Simulation summary

With r2SCAN, we obtain for an indium–oxygen divacancy (Va_In–Va_O) in InGaZnO4 (P2/m, No. 10) (Ga and Zn ordered in rows, charge -1, on the O site with 1 Zn at 1.98 Å and 3 In at 2.15 to 2.17 Å and the In site with 6 O at 2.15 to 2.21 Å, atom: In with 6 O at 2.06 to 2.32 Å, 3.2 Å from the defect) an In Bader charge q (ground state) of 1.94 e and a Bader charge difference Δq of In (defective minus pristine crystal) of 0.00 e.
Calculations on tetrakis(tert-butoxo)hafnium adsorbed on a full inhibitor layer of bis(dimethylamino)dimethylsilane (bound by SiMe2(NMe2)2 + H* → SiC4H12N* + C2H7N; 2.1 per nm²), less one molecule per cell, on amorphous SiO2 film surface with an areal OH density of 4.1/nm² (1.45 nm² supercell) with transition-state theory on r2SCAN+rVV10 (remark: not checked against measurements; crowded by its periodic images; one patch of a glass that a learned potential made; the reference layer relaxed to a lower form; the slab has a lower form; with estimated vibrations) yield an Arrhenius activation energy of molecular desorption at 250 °C of 0.96 eV, a base-10 logarithm of the Arrhenius A factor for non-dissociative desorption in s⁻¹ at 250 °C of 20.8, a common logarithm of k_des in s⁻¹ for the molecularly adsorbed species leaving intact at 150 °C of 9.4, a common logarithm of k_des in s⁻¹ for the molecularly adsorbed species leaving intact at 250 °C of 11.6 and a common logarithm of k_des in s⁻¹ for the molecularly adsorbed species leaving intact at 350 °C of 13.0.
Calculations on Zn at the Σ5 (310)[001] symmetric tilt grain boundary in fcc Cu (substituting for Cu, 2.47 solute atoms per nm²) with r2SCAN + Landauer transport (remark: this method missed its lab check on pure metals' clean boundaries; may not be converged) yield a solute-induced increase in specific grain boundary resistance of -0.024 fΩ m², an AR of 0.128 fΩ m², an average probability of electron reflection of 12.8 % and a conductance per area from the Landauer formula of 0.9978 ×10¹⁵ S/m².
Calculations on a free-standing (011) film of 8 cation layers cut from polar orthorhombic (Pca21) HfO2 (polar axis c, with 1 × (O²⁻ added on the positive face and O²⁻ taken off on the negative face) per 37 Å² cell) with r2SCAN+rVV10 (remark: not checked against measurements; it may have no barrier to the lower form; only metastable) yield a film-center polar displacement along the bulk polar direction divided by the bulk polar displacement of 175 %, a mid-film cation–anion polar displacement (in-plane magnitude) of 0.322 angstrom and a polar displacement of cations relative to anions at the film center, toward the positive surface of 0.389 angstrom.
Calculations on MoO2(CH3)Cl* + H* → MoO2Cl* + CH4* on Mo(110) with harmonic transition-state theory on optB88-vdW//rev-vdW-DF2 (remark: the same calculation in rev-vdW-DF2 missed its lab check on barriers; the saddle is only one stage's, and another may be higher; DFT didn't follow the whole path) yield a log10(kf/s⁻¹) at 200 °C, per site at unit coverages of 3.7, a log10(kf/s⁻¹) at 300 °C, per site at unit coverages of 5.5, a log10(kf/s⁻¹) at 400 °C, per site at unit coverages of 6.8 and a log10 of the reverse rate constant in s⁻¹ at 300 °C, per site at unit coverages of 5.1.
With RPBE ΔSCF on r2SCAN+rVV10 geometries, we obtain for a surface W atom (bonded to 10 W, and to N of the adsorbate; 0.1 Å above the adsorbate-free surface's top heavy atom; one of 2 alike) beside reacted Sn(NMe2)4 (split into C4H12N2Sn (on W) and 2 × C2H6N (on W)) on bare W(110) (coverage 0.88 per nm²) (remark: its lab check passed, but had no case like this; other products may be lower) a W 4f7/2 core-level binding energy (CLBE, Fermi-level reference, aligned to one measured peak) of 31.20 eV and a XPS chemical shift of W 4f7/2 from the substrate component of -0.19 eV.
Calculations on an isolated W adatom on a pseudomorphic Pt monolayer on Ru(0001) with PBEsol (remark: not checked against measurements; the added element's arrangement is assumed) yield a surface migration energy by the hopping mechanism, easiest direction of 0.401 eV and an exchange diffusion barrier with a surface atom of 1.244 eV.
With PBEsol, we obtain for O interstitial migration in β-Si3N4 (P6_3/m, No. 176) (path: the lowest for long-range travel along one line, charge -2) (remark: not checked against measurements) a migration barrier Em of 0.45 eV.
Calculations on gaseous InMeF2 (name: difluoro(methyl)indium) with ωB97M-V//ωB97X-D3(BJ) yield an In 5s weight in the excess-electron MO of the relaxed anion of 35 %, an In 5p weight in the excess-electron MO of the relaxed anion of 30 %, a C 2p weight in the excess-electron MO of the relaxed anion of 12 %, a F 2p weight in the excess-electron MO of the relaxed anion of 9 %, a fraction of the relaxed anion's excess-electron orbital outside the occupied free-atom shells of 9 % and an rms radius of the added electron's orbital at the anion equilibrium geometry of 2.0 angstrom.
With r2SCAN, we obtain for N on Si's site next to interstitial N in diamond cubic Si (Fd-3m) (charge 0, C2 symmetry, local vibrational mode: the highest of 4, shared by the defect's N and N) an ω_harm of 801 cm⁻¹, a harmonic frequency calculated in the 64-atom host supercell with one k-point of 793 cm⁻¹ and a harmonic frequency with ¹⁵N substituted for ¹⁴N at both N atoms of the defect of 779 cm⁻¹.
Calculations on a free-standing (010) film of 6 cation layers cut from monoclinic (P21/c) Hf0.5Zr0.5O2 (Hf and Zr in alternate planes, with 1 HCl taken up on each face per 27 Å² cell) with one-shot HSE06 on r2SCAN+rVV10 orbitals and geometries (remark: this method missed its lab check; sensitive to the arrangement of H; the k-mesh can miss a band edge) yield a bulk-based ionization potential (IP) of the surface with higher E_vac of 9.10 eV and an ionization energy (IE) from the bulk VBM to the lower of the two faces' vacuum levels of 9.06 eV.
Calculations on Pd2Si (P-62m) with PBEsol + non-self-consistent spin-orbit coupling on rescaled r2SCAN geometries (remark: not checked against measurements) yield an area-normalized bulk ballistic conductance G_bal/A along [0001] at 300 K of 0.475 ×10¹⁵ S/m².
Calculations on adsorbed SiN(CH3)2 on Si/Ti-terminated Ti5Si3(0001) with rev-vdW-DF2 (remark: the program warned about an electronic state) yield a minimum bond length from adsorbed-species nitrogen to surface titanium of 2.25 angstrom, a minimum bond length from adsorbed-species silicon to surface titanium of 2.40 angstrom, a shortest Si(adsorbate)–Si(surface) bond length of 2.74 angstrom, a C–N bond length in the adsorbate of 1.48 angstrom and a N–Si bond length in the adsorbate of 1.82 angstrom.
With r2SCAN+rVV10 on rev-vdW-DF2 geometries, we obtain for isolated Sc atom on defective free-standing ML 1H-TaS2 (one V_S, upper S sublayer) (remark: not checked against measurements; noisy, as this method makes the sheet falsely magnetic) a ΔE‡ for downward passage through the sheet, relative to the landing site on the upper face of 2.86 eV and an Ea for penetration of the sheet from below, from the landing site of 2.76 eV.
Calculations on the reaction Mg* + Cl* + Hacnac(g) → Mg(acnac)* + HCl(g) (acnac = 4-iminopent-2-en-2-olate) at a top Mg atom (originally bonded to 5 Cl) on (10-14) MgCl2 surface (1.56 nm² surface cell) with HSE06-D3(BJ)//r2SCAN+rVV10 (remark: not checked against measurements) yield a reaction energy of the ligand's uptake of 0.11 eV.
Calculations on an N atom (bonded to H, C and N, and to Ti of the surface) of intact adsorbed benzotriazole on bare, unpassivated (001) surface of the C54 polymorph of TiSi2 (0.64 nm⁻² coverage) with PBEsol ΔSCF on r2SCAN+rVV10 geometries (remark: its lab check passed, but had no case like this; the thin slab distorts; the surface is metastable, as it has a lower form) yield a N 1s core-level binding energy (CLBE, Fermi-level reference, aligned to one measured peak) of 400.77 eV.